[DFT-PBEsol] AgCoPd2As2 (space group P-4m2): net moment = 0.2 μB per atom